DFT results

At the PBEsol level, Ag1 Ni1 Ti4 in P4/mmm shows a density of states within about 0.2 eV of the Fermi energy of 0.685 states/eV per atom, a modulus of rigidity (Hill average) of 58.14 GPa, a Hill-averaged Young's modulus of 153.0 GPa, a C11 of 229.5 GPa, a C12 of 71.41 GPa and a C13 of 119.3 GPa.
According to HSEsol, Co2 Ru3 in I4/mmm (under uniaxial strain of +2.4% in the [001] direction) (remark: doubtful: the cells may be in different spin or electronic states, so their differences needn't come from the stated change) has a density of states within about 0.2 eV of the Fermi energy of 0.529 states/eV per atom, an electron spin polarization in an energy window around EF of 5.46 % and a maximum local spin moment of 2.135 Bohr magnetons.
At the optB86b-vdW level, Nb2 Ni1 in P4/nmm shows a density of states within about 0.2 eV of the Fermi energy of 0.991 states/eV per atom.
At the r2SCAN level, Hf2ZrVN4 in Pmmm (at 6 GPa) shows a density of states within about 0.2 eV of the Fermi energy of 0.275 states/eV per atom, an electron spin polarization in an energy window around EF of -1.36 % and a maximum local spin moment of 1.912 Bohr magnetons.
According to PBEsol+SOC, Co2 Pt1 in Fd-3m (parallel spins) has a density of states within about 0.2 eV of the Fermi energy of 1.410 states/eV per atom, a maximum local spin moment of 1.737 Bohr magnetons and a maximum absolute m_orb over all atomic sites of 0.102 Bohr magnetons.
According to LDA, InBi (indium bismuthide) in P4/nmm (under uniaxial strain of -2% in the [110] direction) (remark: doubtful: the k-mesh, or the interpolation on it, may be too coarse) has a density of states within about 0.2 eV of the Fermi energy of 0.262 states/eV per atom and a Fermi velocity averaged over the Fermi surface of 5.938 10⁵ m/s.
According to r2SCAN, Ag3 Sn4 in P-3m1 (remark: doubtful: the average over energy may be far from the value at the Fermi level itself, and can even change the other way) has a density of states within about 0.2 eV of the Fermi energy of 0.384 states/eV per atom.
According to WC, Zr2Nb2C3 in C2/m has a density of states within about 0.2 eV of the Fermi energy of 0.314 states/eV per atom.
According to r2SCAN-L, Sc3Au2Al4 in C2/m has a density of states within about 0.2 eV of the Fermi energy of 0.606 states/eV per atom.
According to r2SCAN, Cr3Ir in Pm-3n (-1.5% biaxial strain in the (001) plane) has a density of states within about 0.2 eV of the Fermi energy of 1.404 states/eV per atom, an elastic strain energy of 9.201 meV per atom and an average in-plane stress (tensile positive) of -8.368 GPa.
According to r2SCAN+D3(BJ), SnPt2S2Se4 in P3m1 (+1.2% uniaxial strain along [1-100]) (remark: doubtful: the average over energy may be far from the value at the Fermi level itself, and can even change the other way) has a density of states within about 0.2 eV of the Fermi energy of 0.094 states/eV per atom.
At the r2SCAN level, Nb2 Pd1 S6 in C2/m ((010) biaxial strain, ε = -1.2%) shows a density of states within about 0.2 eV of the Fermi energy of 0.132 states/eV per atom.
At the rMS-RPBEl level, Ba1 Cu1 Si1 in P6_3/mmc shows a density of states within about 0.2 eV of the Fermi energy of 0.648 states/eV per atom.
According to PBEsol, Ba2 Ga1 Mg4 Sn3 in P-4m2 (under uniaxial strain of +1.5% in the [001] direction) has a density of states within about 0.2 eV of the Fermi energy of 0.361 states/eV per atom, an elastic strain energy of 0.799 meV per atom and a uniaxial stress (tension positive) of 0.808 GPa.
According to r2SCAN+rVV10, Bi1 Co1 La4 Sb1 in Amm2 (uniaxially strained by +3% along [100], zero transverse strain) has a density of states within about 0.2 eV of the Fermi energy of 0.666 states/eV per atom, an elastic strain energy of 9.196 meV per atom and a uniaxial stress (tension positive) of 3.113 GPa.
At the r2SCAN+D3(BJ) level, CdI2-type titanium ditelluride (under uniaxial strain of -1% in the [11-20] direction) shows a density of states within about 0.2 eV of the Fermi energy of 0.423 states/eV per atom, a Fermi velocity averaged over the Fermi surface of 4.097 10⁵ m/s, an elastic strain energy of 0.577 meV per atom and a uniaxial stress (tension positive) of -0.718 GPa.
According to rev-vdW-DF2, Cu1 Hf1 Ir1 in Cmcm has a density of states within about 0.2 eV of the Fermi energy of 0.559 states/eV per atom.
According to LAK, rock salt yttrium monoselenide (under uniaxial strain of +0.8% in the [001] direction) has a density of states within about 0.2 eV of the Fermi energy of 0.517 states/eV per atom, a Fermi velocity averaged over the Fermi surface of 8.186 10⁵ m/s, an elastic strain energy of 0.727 meV per atom and a uniaxial stress (tension positive) of 1.365 GPa.
According to AM05, Al1 Au1 Zr1 in Imma (fixed ZrCuAl cell) has a density of states within about 0.2 eV of the Fermi energy of 0.920 states/eV per atom.
According to r2SCAN, Mn4N (tetramanganese nitride) in Pm-3m has a density of states within about 0.2 eV of the Fermi energy of 0.853 states/eV per atom, an electron spin polarization in an energy window around EF of -63.90 % and a maximum local spin moment of 3.969 Bohr magnetons. In experiments on it, the ordered moment is 3.9 μB (for Mn, corner site, neutron diffraction).
According to r2SCAN, Fe8CoNi in P3m1 has a density of states within about 0.2 eV of the Fermi energy of 1.009 states/eV per atom, an electron spin polarization in an energy window around EF of -74.19 % and a maximum local spin moment of 2.838 Bohr magnetons.
At the MS-PBEl level, Se3 Ta2 in P2_1/m (+1.5% (100) biaxial strain, out-of-plane dimension fixed) shows a density of states within about 0.2 eV of the Fermi energy of 0.448 states/eV per atom.
According to r2SCAN, C2 Ga1 Si1 Ti4 in P-6m2 (fixed Ti4CdSiC2 cell) has a density of states within about 0.2 eV of the Fermi energy of 0.385 states/eV per atom.
According to PBEsol, Zr5Mo2 in I4/mmm has a density of states within about 0.2 eV of the Fermi energy of 1.136 states/eV per atom, a modulus of rigidity (Hill average) of 47.31 GPa, a Hill-averaged Young's modulus of 125.7 GPa, a C11 of 230.2 GPa, a C12 of 72.86 GPa and a C13 of 92.95 GPa.